| formula | space group | system | functional | result |
|---|---|---|---|---|
| C22H10Cl4N2 | #2 | at p = 6 GPa | GW (G0W0@r2SCAN) | theoretical band gap 2.71 eV |
| Y4Ag4Se3STe4 | Pm | +1.8% shear strain between [001] and [010] | MN12-SX | theoretical smallest direct gap 2.371 eV |